HSE06 run on Si vacancy with added 4 H near the interface of SiO2 on Si(001) (model 3), z = 3.4 Å into Si, with z = 0 at interface 1 (remark: one site in one model; shallow levels aren't counted) finished: equilibrium charge state for any Fermi level position in the Si gap = 0.00 e